Calculated properties

Task: estimate the PBEsol result for rhombohedral Y2OH4 (space group R-3m).
Answer: elastic modulus C13 45.01 GPa, elastic modulus C33 198.6 GPa, elastic modulus C44 55.97 GPa, Poisson's ratio from the Hill-averaged bulk and shear moduli 0.248, longitudinal sound speed in the polycrystalline material 6.359 km s⁻¹ and aggregate shear-wave velocity V_S 3.682 km s⁻¹

Task: estimate the LDA result for hexagonal RbNaS (space group P-6m2).
Answer: hole conductivity effective mass (directional harmonic mean) 0.680 mₑ

Task: estimate the SevenNet-0 (machine-learned potential) result for AlGa2B2P5 (space group Imm2).
Answer: bulk modulus 88 GPa

Task: estimate the SevenNet-0 (machine-learned potential) result for Na2AcYSe4 (space group P2/m).
Answer: volume per atom 29 Å³/atom

Task: estimate the optB88-vdW result for KAgCu2Br4 (space group I222).
Answer: formation energy -0.9 eV/atom

Q: What does r2SCAN+SOC give for orthorhombic Ti2AgB2 (space group Cmmm)?
A: The volume per atom is 12 Å³/atom.

Task: estimate the HSE06 result for tetragonal HfPtNiSi2 (space group I-4m2).
Answer: density of electronic states g(E) within roughly 0.2 eV on either side of the Fermi level 0.445 states/eV per atom, elastic modulus C11 -364.7 GPa, elastic modulus C12 728.8 GPa, elastic modulus C13 185.3 GPa, elastic modulus C33 306.6 GPa and elastic modulus C44 78.25 GPa

Q: What does PBEsol give for 2H-carborundum (uniaxially strained by +1% along [11-20])?
A: The strain-induced change in total energy is 1.460 meV/atom and the axial stress under uniaxial loading (tensile positive) is 4.651 GPa.